Task: estimate the ωB97M-V//PBE0-D3(BJ) result for gaseous MoHBr3.
Answer: energy of the BS singlet above the triplet 35.5 kJ/mol